formula	space group	method	remark	alloy formation enthalpy from the Fm3̄m parent compounds SrF₂ and SrCl₂ [meV atom⁻¹]
strontium fluorochloride	F4̄3m	PBEsol	doubtful: the cell and its end members may not have kept one structure	194.2